Simulation summary

crystal & space group & case & method & result \\
\hline
HfTi$_{2}$NbN$_{4}$ & P2/m, No. 10 & pressure: 16 GPa & AM05 & theoretical band gap 0.00 eV \\
Ge$_{2}$CO$_{2}$ & - & two-dimensional crystal, -1.5% in-plane biaxial strain & PBE0@PBE & ionization potential 8.80 eV \\
α-stannous pyrophosphate & P2$_{1}$/c, No. 14 & - & HSE06@PBE & theoretical band gap 4.22 eV \\
Nb$_{2}$S$_{5}$ & P2/m, No. 10 & - & PBE & lowest optical phonon at the zone centre (negative if imaginary) -140.6 cm⁻¹ \\
MgZnNBr & R3m & at 0.5 GPa & r2SCAN+rVV10 & volume 14.8 Å³/atom \\
YSc$_{2}$N$_{3}$ & C2/m, No. 12 & +1% biaxial strain parallel to (001) & PBE & energy relative to the unstrained cell 3.235 meV/atom; mean in-plane stress, positive in tension 4.038 GPa \\
K2PtC2 & P-3m1 & - & PET-OMat-S (machine-learned potential) & volume 24.6 Å³/atom \\
ScBiAl$_{2}$O$_{6}$ & P4/mmm, No. 123 & cell parameters taken from LuBiAl$_{2}$O$_{6}$ & PBEsol & theoretical band gap 1.89 eV \\